{"compound": "surface-hydroxylated m-HfO2(-111) (2.3 OH_t and 2.3 OH_br per nm²)", "system": "C atom (in C2F3O2; bonded to 3 F and C) of the adsorbed product of the step OH* + CF3COOH → O2CCF3* + H2O, coverage 0.76 × 10¹⁴ cm⁻²", "method": "r²SCAN on r²SCAN+rVV10 geometries", "remark": "the product may have lower forms", "Bader charge of C (ground state) [e]": 1.89, "Bader charge of C (with the core hole, counting its charge) [e]": 0.94, "adsorbate's gain of Bader electrons with the core hole (which overstates the charge transfer)": 0.14}
{"compound": "sapphire (alumina)", "system": "silicon substitutional on aluminum paired with a native oxygen interstitial, defect charge of -1", "method": "r²SCAN", "remark": "such values missed their lab check", "initial-state O 1s binding-energy shift from the perfect crystal (one atom 0.5 Å from the defect's centre) [eV]": -1.64, "initial-state O 1s binding-energy shift from the perfect crystal (one atom 1.9 Å from the defect's centre) [eV]": -0.10, "initial-state O 1s binding-energy shift from the perfect crystal (one atom 2.3 Å from the defect's centre) [eV]": -1.73, "initial-state O 1s binding-energy shift from the perfect crystal (one atom 2.7 Å from the defect's centre) [eV]": -1.15, "initial-state O 1s binding-energy shift from the perfect crystal (one atom 3.6 Å from the defect's centre) [eV]": 0.19, "initial-state O 1s binding-energy shift from the perfect crystal (one atom 3.7 Å from the defect's centre) [eV]": 0.01}
{"compound": "interstitial H in amorphous In-Ga-Zn oxide (In:Ga:Zn = 10:1:1)", "system": "Fermi level at the conduction band minimum, against ½H2", "method": "HISS", "remark": "a learned potential made the glass; the activation energy is too high, to judge by measurements", "standard deviation over samples of the lowest formation energy plus long-range migration barrier (charge +1) [eV]": 0.07}
{"compound": "fifth transition state in the aqueous cleavage of the Si-N bond of Si(NH2)2F-NHSiH3 (a cluster model of silicon nitride) by acid hydrolysis with H3O⁺", "system": "2 further explicit waters, etchant at 1 mol/L, associative path; at this point: Si-N breaks", "method": "ωB97M-V/SMD//B3LYP-D4", "Si-N Wiberg bond order (bond to the leaving group)": 0.08, "intrinsic atomic orbital charge on the central Si [e]": 1.90, "intrinsic atomic orbital charge on the leaving N [e]": -1.01}
{"compound": "interstitial hydrogen near the interfaces of a Hf0.5Zr0.5O2/SiO2 bilayer dielectric on Si(001)", "system": "2.0 Å into the amorphous Hf0.5Zr0.5O2 from interface 3, the second interface of SiO2 with Hf0.5Zr0.5O2, bonded to 1 O at charge +1, bonded to 1 Hf + 1 Zr at charge -1, Fermi level at the VBM of Si, against H2 molecules", "method": "r²SCAN", "remark": "one site in one model; its depth differs with its charge; not checked against measurements", "formation energy (charge -1) [eV]": 0.49}
{"compound": "gaseous Rh(CO)3⁺", "system": "singlet, cation of: tricarbonylrhodium", "method": "ωB97X-D3(BJ)", "Hirshfeld charge on the Rh atom [e]": 0.45, "least positive Hirshfeld charge on one carbonyl ligand [e]": 0.16, "most positive Hirshfeld charge on one carbonyl ligand [e]": 0.20}
{"compound": "aqueous [SnF3(OH)2(H2O)]⁻/[SnF3]⁻ redox couple (reduction consumes 2 H⁺ and 2 e⁻ and releases 3 H2O)", "method": "DLPNO-CCSD(T)/CBS//B3LYP-D4 plus ωB97M-V/SMD solvation with no outer waters", "remark": "the same calculation in ωB97M-V/SMD missed its lab check; the method's mean absolute error on like measurements is 0.29 V", "standard reduction potential vs SHE [V]": 0.29}
{"compound": "surface step H2* + Cl* → HCl* + H* over Si-terminated Mo3Si(110)", "method": "r²SCAN+rVV10//rev-vdW-DF2", "remark": "not checked against measurements", "reaction energy (each species adsorbed separately) [eV]": 1.06}
{"compound": "surface reaction RuCl2(CO)3_ads → RuCl2(CO)2_ads + CO_ads on Ru(0001) with a H precoverage of 9.8 × 10¹⁴ atoms/cm²", "system": "slab cell with a surface area of 1.02 nm²", "method": "harmonic transition-state theory on RPBE//rev-vdW-DF2", "remark": "may be too fast, as any rise to the separated fragments isn't counted", "log10 of the forward rate constant in s⁻¹ (200 °C)": 11.2, "log10 of the forward rate constant in s⁻¹ (300 °C)": 11.5, "log10 of the forward rate constant in s⁻¹ (400 °C)": 11.6, "log10 of the reaction probability per collision from the gas (300 °C, if the layer doesn't block it)": 0.0}
{"compound": "CH3NHCH2* -> CH3NHCH* + H* on δ-Ni2Si(100) with Ni termination, in the b < a < c setting", "method": "RPBE//rev-vdW-DF2", "remark": "not checked against measurements", "reaction energy (each species adsorbed separately) [eV]": 0.36}
{"compound": "SnCl3⁻ + SiCl3 dissociation channel of gas-phase Sn(SiCl3)Cl3⁻", "method": "ωB97M-V//ωB97X-D3(BJ)", "remark": "not checked against measurements", "dissociation energy at 0 K [eV]": 0.87}
{"compound": "CH3C(CH)O on the (110) surface of molybdenum", "method": "r²SCAN+rVV10//rev-vdW-DF2", "remark": "the same calculation in rev-vdW-DF2 missed its lab check", "formation energy (against CH4(g), H2O(g) and H2(g)) [eV]": 1.46}
{"compound": "single Sn atom on freestanding monolayer 1H-MoTe2 with an O_Te substitutional defect in the upper face", "system": "adsorbed from above, 63-atom sheet supercell", "method": "r²SCAN+rVV10", "highest filled level relative to the vacuum (on the atom's side) [eV]": -4.17, "lowest empty level relative to the vacuum (on the atom's side) [eV]": -3.83}
{"compound": "clean Ir(111) surface", "system": "Cl atom (bonded to Si, and to Ir of the surface) of intact adsorbed SiMe3Cl, coverage 0.98 × 10¹⁴ cm⁻²", "method": "r²SCAN+rVV10", "remark": "at best metastable, as a reacted form is lower", "bond length Cl-Si [Å]": 2.14, "bond length Cl-Ir (to the surface) [Å]": 2.58, "height above the adsorbate-free surface's top heavy atom [Å]": 2.6}
{"compound": "Fe in place of Ti paired with a vacancy of O at the 180° domain wall on (100) in tetragonal BaTiO3", "system": "with a and b clamped to SrTiO3, charge +1, defect at (0.5, 0.5, 0.5) and (0.5, 0.5, 0) of the non-polar parent's cell, one defect per 65 Å² of wall, wall moving held flat", "method": "r²SCAN on r²SCAN+rVV10 geometries", "remark": "not checked against measurements", "barrier for the same area of wall without the defect [eV]": 0.312}
{"compound": "dissociative attachment of a free electron to As(O)H (gas phase, products AsH⁻ and O)", "method": "ωB97M-V//ωB97X-D3(BJ)", "remark": "not checked against measurements", "thermochemical threshold energy at 0 K [eV]": 3.51}